| compound | symmetry | system | theory | remark | hole mass (harmonic mean over directions) [m_e] |
|---|---|---|---|---|---|
| ZrSi3O8 | No. 115 | -1.5% (001) biaxial strain | DFT (PBEsol) | doubtful | 1.823 |